First-principles data

Q: What does PBEsol on rescaled r2SCAN geometries give for the neutral Si vacancy (V_{Si}) in TaSi2 (P6_222) (removed Si referred to the pure element) (remark: not checked against measurements)?
A: The energy of formation is 2.31 eV.

Q: What does hybrid DFT (HSE06) give for H at an interstitial site in amorphous Ga-Zn oxide (Ga:Zn = 1:2 at. ratio) (mean over samples) (remark: a learned potential made the glass; not checked against measurements; the RPA puts such levels lower in energy)?
A: The depth of the (+1/-1) level below the conduction band edge with each charge state at its most stable site and only the hydride counted at -1 is -0.41 eV and the Ec − E(+1/-1), lowest-energy site for each charge state is -0.38 eV.

Task: estimate the hybrid DFT (HSE06) result for a Si dangling bond (backed by two C and one N) with added H near the interface of nitrided SiO2 on 4H-SiC(11-20) (0.7 Å into the 4H-SiC from interface 1) (remark: one site in one model; a lower structure may be missing; this method missed its lab check).
Answer: binding energy with respect to atomic H (positive = exothermic binding), q = 0 → 0 3.94 eV, binding energy relative to an isolated H atom (positive if bound) with the Fermi level at the 4H-SiC valence band maximum 2.55 eV, energy released on binding a free H atom with the Fermi level in the middle of the 4H-SiC band gap 3.94 eV and H removal energy referenced to the free atom at EF = Ev + Eg of 4H-SiC (positive if bound) 3.57 eV

Q: What does optB88-vdW//r2SCAN+rVV10 give for the reaction RuCpEt(CO)2 → Ru(C5H5)Et(CO)* + CO* (RuCpEt(CO)2 = dicarbonyl(cyclopentadienyl)(ethyl)ruthenium) on bare W(110) (1.13 nm² cell) (remark: r2SCAN+rVV10 missed its lab check on barriers; a higher saddle may lie on the way; an unconfirmed saddle)?
A: The activation barrier relative to the adsorbed state is 0.17 eV and the transition-state level, with the zero of energy at the separated reactants is -3.46 eV.

Q: What does DFT (PBEsol) give for a 2-atom Cu cluster on bare Si0.5Ge0.5(100), with buckled dimers (p(2×2)) (lowest form found, unreacted with the surface) (remark: the same calculation in r2SCAN+rVV10 missed its lab check; an atom lies within the surface)?
A: The energy gain per atom on clustering of isolated adatoms (positive if clustering is favorable) is 0.38 eV, the energy to remove one atom from the cluster as an isolated adatom is 0.76 eV, the E/atom above the bulk metal is 0.77 eV and the per-atom atomisation energy of the adsorbed cluster into gas-phase atoms, leaving the clean slab is 3.30 eV.

Task: estimate the CCSD(T)//ωB97X-D3(BJ) result for the gas-phase electron-impact dissociative ionization Pt(O2CH) + e⁻ → Pt⁺ + O2CH + 2e⁻ (remark: not checked against measurements; includes a large, rough spin-orbit shift).
Answer: thermochemical onset at 0 K 12.04 eV

Task: estimate the HSE06 (relaxed in HSE06) result for Cl_i defect in amorphous In-Ga-Zn oxide, cation ratio In:Ga:Zn = 2:1:2 (at a site where it rests at charge -1 as a chloride ion, with Cl bonded to Zn at 2.26 Å, Ga at 2.37 Å, Fermi level at the conduction band minimum, against ½Cl2) (remark: a learned potential made the glass; not checked against measurements; one site in one model; includes a lasting rearrangement of the glass).
Answer: ΔEf (charge -1) -0.27 eV

Task: estimate the hybrid DFT (HSE06) result for V_O–S complex near the a-Al2O3/a-InGaZn4O7 interface (0.2 Å into the amorphous Al2O3 from interface 1) (remark: one site in one model; one charge is only metastable; the glass itself may hold the carrier; includes a wider rearrangement of the stack; this method missed its lab check).
Answer: (+3/+2) charge transition level above the VBM of amorphous InGaZn4O7 0.08 eV

Task: estimate the r2SCAN+rVV10 result for the reaction SiHCl3(g) → SiCl3* + H* (dissociative adsorption) at two neighbouring top atoms (bare Si and bare Si) on otherwise H-covered 4H-SiC(0001) (0.98 nm² cell) (remark: its electronic state is in doubt).
Answer: R(Si-Si) in the transition-state geometry, new bond 3.58 angstrom, transition-state interatomic distance of the H–Si bond made in the reaction 2.01 angstrom, R(Si-H) in the transition-state geometry, bond broken 1.56 angstrom and lower bound on the magnitude of the imaginary frequency at the transition state 383 cm⁻¹

Task: estimate the scalar-relativistic r2SCAN result for the Al + Mn system (two neutral atoms in free space) (lowest electronic state found, classical scattering by the repulsive part of the potential, by centre-of-mass energy) (remark: not checked against measurements).
Answer: diffusion cross section at 100 eV 2.97 Å², diffusion cross section at 300 eV 1.73 Å², diffusion cross section at 1000 eV 0.789 Å² and diffusion cross section at 3000 eV 0.359 Å²

Q: What does HISS give for interstitial molecular N2 in amorphous InGaZnO4 quenched at 270 K/ps (at a site beside a void where it rests at charge 0 as an N2 molecule, with N bonded to Zn at 2.41 Å, and N bonded to no metal, Fermi level at the conduction band minimum, against N2 gas) (remark: a learned potential made the glass; not checked against measurements; without dispersion; one site in one model; includes a lasting rearrangement of the glass)?
A: The ΔEf (charge 0) is 1.31 eV.

Q: What does r2SCAN+rVV10 give for polar Pca2₁ Hf0.5Zr0.5O2 containing Lu on 6.25% of cation sites together with compensating O-site vacancies on 1.56% of O sites (stress-free, one quasi-random Hf15Zr15Lu2O63 cell, single domain, axis 1 the long one and 3 along the polarization as counted from fluorite) (remark: not checked against measurements)?
A: The piezoelectric modulus d33 is -2.2 pm/V, the piezoelectric modulus d31 is -1.6 pm/V, the piezoelectric modulus d32 is -2.5 pm/V, the piezoelectric modulus d15 is -2.1 pm/V, the piezoelectric modulus d24 is 7.6 pm/V and the effective d33,f of a film clamped by its substrate, along c is -3.51 pm/V.

Q: What does detailed balance with unit sticking on optB88-vdW//rev-vdW-DF2 give for adsorbed SiF3I on Si-terminated tetragonal WSi2(112) (remark: the same calculation in rev-vdW-DF2 missed its lab check on binding energies)?
A: The log10 k_des (s⁻¹) at 200 °C is 11.9, the log10 k_des (s⁻¹) at 300 °C is 12.5 and the log10 k_des (s⁻¹) at 400 °C is 12.9.

Q: What does ωB97M-V//r2SCAN+rVV10 with a CCSD(T) cluster correction give for the reaction O-H* + SiMe3Cl + pyridine → O-SiMe3* + pyridine·HCl (first ligand exchange) on α-cristobalite SiO2(101) with 4.9 Q3 silanols (single Si-OH) per nm² (1.63 nm² cell) (remark: not checked against measurements)?
A: The E_coads of both molecules before reaction, negative = bound is -1.39 eV, the reaction energy with both reactants and products at infinite separation is -0.63 eV, the reaction energy ΔE, separated reactants → adsorbed products (before desorption) is -1.64 eV and the desorption energy E_des (gaseous product) is 1.01 eV.

Task: estimate the transition-state theory on rev-vdW-DF2//r2SCAN+rVV10 result for the reaction H* + H* → H2(g) (recombinative desorption) at the two atoms of one dimer (Si-H and Si-H) on otherwise Cl-covered Si(001)-2×1 (2.36 nm² cell) (remark: r2SCAN+rVV10 missed its lab check on barriers).
Answer: log k (base 10, s⁻¹), 400 °C -4.8, log k (base 10, s⁻¹), 600 °C -0.6, log k (base 10, s⁻¹), 800 °C 2.0 and log k (base 10, s⁻¹), 1000 °C 3.8

Q: What does r2SCAN + harmonic transition-state theory give for near-interface trivalent silicon (two Si back bonds, one O back bond), HfSiO4 on Si(001) (0.7 Å into the Si from interface 1, the upper (001) face of Si against HfSiO4, total charge 0, reaction: Si• + H2 → Si-H + H) (remark: one path at one site in one model; the released atom ends up bonded, not free; only H's modes are counted; no tunnelling; the same calculation in HSE06 missed its lab check)?
A: The KIE (kH/kD) of the forward reaction at 125 °C is 4.6 and the KIE (kH/kD) of the forward reaction at 400 °C is 2.9.

Task: estimate the hybrid DFT (HSE06) result for In-doped wurtzite Ga0.75Sc0.25N with In on 2.08% of cation sites (stress-free, one quasi-random Ga35Sc12InN48 cell) (remark: not checked against measurements).
Answer: clamped static relative permittivity perpendicular to the c axis 10.09 and ε∥(0) for E ∥ c at fixed strain 12.15

Task: estimate the PBEsol ΔSCF on r2SCAN+rVV10 geometries result for a Cl atom (in Cl2Si; bonded to Si) of reacted SiH2Cl2 (split into Cl2Si (on Rh) and 2 × H (on Rh)) on bare Rh(111) (coverage 1.01 per nm²) (remark: not checked against measurements; other products may be lower).
Answer: Cl 2p3/2 core-level shift (CLS) from Cl bound to Si in gas-phase SiH2Cl2 after conversion to the vacuum scale by adding the adsorbate-free surface's work function -2.25 eV

Q: What does PBEsol ΔSCF on r2SCAN+rVV10 geometries give for an S atom (bonded to 2 Si and Co of the surface) of reacted COS (split into CO (on Co) and S (on Co and Si)) on adsorbate-free (111) surface of CoSi2 with Si/Co/Si as its top three atomic layers (coverage 0.91 per nm²) (remark: not checked against measurements; other products may be lower)?
A: The S 2p3/2 core-level shift (CLS) from S bound to C in gas-phase COS after conversion to the vacuum scale by adding the adsorbate-free surface's work function is -4.09 eV.

Task: estimate the r2SCAN+rVV10 result for a freestanding (111) film of cubic-phase CeO2 (fluorite, space group Fm-3m) with a thickness of 2 cation layers (bare) (remark: not checked against measurements).
Answer: mean Bader charge of the cations in cation layer 1, counted inward from the surface and averaged over the two faces 2.37 e

Q: What does ωB97M-V/SMD//B3LYP-D4 give for the first intermediate in the aqueous cleavage of the Si-O bond of Si(CH3)(OH)2-OSiH3 (a cluster model of a low-k organosilicate) by HF with HCl (3 further explicit waters, etchant at 1 mol/L, its parts already together, associative path; at this point: adduct)?
A: The Wiberg bond index (WBI) for the Si-O bond to the departing group is 0.70, the net atomic charge of the silicon centre from intrinsic atomic orbitals is 1.83 e, the IAO charge q(O) of the leaving atom is -1.02 e and the Wiberg index of the Si–F bond just formed is 0.50.

Q: What does PBE0-D3(BJ) give for gaseous SiH3(NSi2H6) (NSi2H6: disilylamido)?
A: The dipole moment of the molecule, μ is 0.00 D, the energy of the highest occupied molecular orbital is -7.68 eV, the calculated HOMO–LUMO gap is 7.14 eV, the E_ZPVE is 214.9 kJ mol⁻¹, the S° at T = 298 K is 361 J/(mol K) and the strongest infrared absorption peak, harmonic wavenumber is 938 cm⁻¹.

Task: estimate the B2GP-PLYP-D3(BJ)//ωB97X-D3(BJ) result for the reaction ZrH2Cl2(g) + e⁻ → ZrH2Cl⁺(g) + Cl⁻(g) + e⁻ (remark: not checked against measurements).
Answer: thermochemical onset at 0 K 9.22 eV

Q: What does rev-vdW-DF2//r2SCAN+rVV10 give for a neutral N atom on Si's site in H-terminated 4H-SiC(000-1) (0.98 nm² cell) (remark: r2SCAN+rVV10 missed its lab check; includes a rearrangement of the surface; the dopant has lost some of that site's bonds)?
A: The segregation energy from the sixth atomic layer to the second atomic layer (negative if favourable) is -0.87 eV and the segregation energy from the sixth atomic layer to the fourth atomic layer (negative if favourable) is -0.10 eV.

Q: What does ωB97M-V/SMD//B3LYP-D4 with 12 explicit outer waters give for the solution-phase equilibrium [Co(C2HO4)(H2O)5]⁺ ⇄ [Co(C2O4)(H2O)4] + H⁺ + H2O (solvent: water) (ligand, in any protonation state: oxalate) (remark: this method missed its lab check; the method's mean absolute error on like measurements is 1.6 log units)?
A: The dissociation constant (pKa, 25 °C) is -1.7 and the ΔrG⦵(25 °C) is -9.6 kJ mol⁻¹.

Task: estimate the ωB97M-V without VV10//ωB97X-D3(BJ) result for gaseous Al(OiPr) (name: isopropoxoaluminium).
Answer: permanent dipole moment (PDM) 0.98 D

Task: estimate the ωB97M-V without VV10//ωB97X-D3(BJ) result for gaseous ZnCl(NiPr2) (name: chloro(diisopropylamido)zinc) (remark: not checked against measurements).
Answer: static isotropic electronic polarizability α_iso 18.1 Å3

Task: estimate the PBE0-D3(BJ)//ωB97X-D3(BJ) result for the gas-phase dissociative electron attachment e⁻ + Cu(nacnac)(NH3) → Cu(NH3) + nacnac⁻ (nacnac: N,N'-dimethyl-2,4-pentanediiminato) (remark: not checked against measurements).
Answer: thermochemical onset at 0 K 1.97 eV

Task: estimate the one-shot HSE06 on r2SCAN+rVV10 orbitals and geometries result for a free-standing ZrO2 slab (parent phase: polar orthorhombic Pca21, orientation: (011), cation layers: 8) (polar axis c, with 3 × (O added as a peroxide) on each face per 38 Å² cell) (remark: not checked against measurements).
Answer: energy of the parent bulk crystal relative to the bulk monoclinic (P21/c) phase 62.4 meV per cation

Task: estimate the transition-state theory on optB88-vdW//r2SCAN+rVV10 result for the reaction RuO4 → RuO3* + O* at a full inhibitor layer of butanethiol (bound by BuSH → C4H9S* + ½ H2; 5.6 per nm²), less one molecule per cell, on clean TiN (100) facet (1.78 nm² cell, gas at 10 Pa) (remark: not checked against measurements; from a constrained structure, not a true saddle; its electronic state is in doubt; the adsorbed precursor is ionized, so this holds only at about one per cell; the inhibitors move aside, over an unknown barrier; the reference layer relaxed to a lower form; the top may be a constrained point on the way into the layer; with estimated vibrations).
Answer: log10(r_net / s⁻¹) per site at 150 °C, competing reactions neglected 3.5, log10(r_net / s⁻¹) per site at 250 °C, competing reactions neglected 2.9 and log10(r_net / s⁻¹) per site at 350 °C, competing reactions neglected 2.6

Q: What does r2SCAN ΔSCF give for a Ti atom (bonded to 4 N at 1.94 to 2.15 Å and 1 O at 1.95 Å; 2.2 Å from the defect's centre; in the electrode's outer plane) at an N vacancy (in the electrode's outer plane) in a stack of monoclinic HfO2(010) sandwiched between TiN(001) electrodes with an excess of 3.7 O atoms/nm² (remark: atoms' shifts narrowly missed their lab check; one small model of the interface)?
A: The Ti 2p core-level shift relative to the same atom in the defect-free structure is -0.32 eV.

Q: What does r2SCAN+rVV10 give for a gain peak (mostly the O-H stretch of weakly hydrogen-bonded OH bonded to two Al; the lower in wavenumber of 2 such) in the infrared difference spectrum (after less before, reacting groups only, field normal to the surface, 20 cm-1 line width) of the step O-H* + SiMe2(NMe2)2 → O-SiMe2(NMe2)* + HNMe2 on hydroxyl-covered (0001) face of alpha-Al2O3 with 15.3 bridged OH groups/nm² (1.4 nm² cell) (remark: such values missed their lab check in r2SCAN+rVV10; the product may have lower forms)?
A: The wave number (harmonic) is 3850 cm⁻¹.